Computed values

- TaTiN2 (I41/amd), interstitial F atom (F_{i}), another low-energy site, F coordinated by 2 Ti, 1 Ta and 4 N, host N displaced off its lattice sites, 0.78 Å from the nearest ideal N site: DFT-r2SCAN (remark: not checked against measurements; the real crystal is probably full of vacancies, unlike this ideal one) E − E_min(r2SCAN), E_min at the site with F next to 1 Ti, 2 Ta, 4 N and host N displaced off the lattice sites, without ZPE 0.11 eV
- ditantalum nitride (P-31m), interstitial S atom (S_{i}), alternative local-minimum site for S (6 Ta, 1 N neighbours, host N displaced off lattice), 2.07 Å from the nearest ideal Ta position: DFT-r2SCAN (remark: not checked against measurements; the lowest interstitial has a host atom off its site, which may take a high barrier to reach) energy relative to the most stable r2SCAN site (S with 6 Ta and 1 N neighbors, host N displaced off the lattice sites) excluding zero-point energy 0.06 eV
- AuAl2 (Fm-3m), interstitial B, another low site, B next to 1 Au and 4 Al, 1.40 Å from the nearest ideal Au site: PBEsol on rescaled r²SCAN geometries (remark: not checked against measurements; the lowest interstitial has a host atom off its site, which may take a high barrier to reach) site energy relative to the r2SCAN minimum, B surrounded by 8 Al with displaced host Au, ZPE-uncorrected 0.39 eV
- molybdenum mononitride (Pnma), interstitial C atom (C_{i}), alternative low-energy site, C replacing and ejecting N, 1 N neighbours, displaced N host atoms, 0.52 Å from the closest ideal N position: PBEsol on rescaled r²SCAN geometries (remark: not checked against measurements) site energy relative to the r2SCAN minimum, C surrounded by 6 Mo with displaced host N, ZPE-uncorrected 0.36 eV
- dimolybdenum carbide (Pbcn), interstitial S atom (S_{i}), competing low-energy geometry, S_C plus the kicked-out C in an off-lattice position, S coordination: 6 Mo + 1 C, d(S–nearest ideal C site) = 0.47 Å: DFT-r2SCAN (remark: not checked against measurements; the lowest interstitial has a host atom off its site, which may take a high barrier to reach) site energy relative to the r2SCAN minimum, S surrounded by 6 Mo with displaced host C, ZPE-uncorrected 0.03 eV
- gold (Fm-3m), interstitial Cl atom (Cl_{i}), a further low-energy defect structure, 6 Au adjacent to the Cl atom, which lies 2.06 Å from the closest ideal Au site: RPBE on rescaled r²SCAN geometries (remark: not checked against measurements; the small cell strains the interstitial, raising its energy) energy relative to the most stable r2SCAN site (Cl with 4 Au neighbors) excluding zero-point energy 0.26 eV
- nickel (Fm-3m), interstitial Br atom (Br_{i}), ferromagnetic state, another low-lying configuration, 7-fold Ni-coordinated Br, offset by 1.52 Å from the nearest ideal Ni position: RPBE (remark: not checked against measurements; the small cell strains the interstitial, raising its energy) ΔE above RPBE's most stable configuration (Br with 6 nearest-neighbour Ni, host Ni off its lattice sites), no ZPE 0.06 eV
- titanium monosilicide (Pnma), interstitial I atom (I_{i}), competing low-energy geometry, I_Si plus the kicked-out Si in an off-lattice position, I coordination: 7 Ti + 3 Si, d(I–nearest ideal Si site) = 0.24 Å: r²SCAN+rVV10 on rescaled r²SCAN geometries (remark: not checked against measurements; the lowest interstitial has a host atom off its site, which may take a high barrier to reach; the small cell strains the interstitial, raising its energy) energy relative to the most stable r2SCAN site (I with 7 Ti and 4 Si neighbors, host Si displaced off the lattice sites) excluding zero-point energy 0.11 eV
- tantalum mononitride (P-62m), interstitial C atom (C_{i}), another low site, C takes a site of N and pushes that atom out, C next to 5 Ta, host N displaced off the lattice sites, 0.02 Å from the nearest ideal N site, displaced host atom 3.9 Å away: r²SCAN+rVV10 on rescaled r²SCAN geometries (remark: not checked against measurements; the lowest interstitial has a host atom off its site, which may take a high barrier to reach) site energy relative to the r2SCAN minimum, C surrounded by 5 Ta with displaced host N, ZPE-uncorrected 0.04 eV
- nickel disilicide (Fm-3m), interstitial H atom (H_{i}), a further low-energy position, H adjacent to 1 Ni and 2 Si, 1.39 Å off the closest undisplaced Si site: PBEsol on rescaled r²SCAN geometries (remark: not checked against measurements) relative energy E_rel with respect to the site most favoured by r2SCAN (H with 8 Si and 6 Ni neighbours, no zero-point correction) 0.33 eV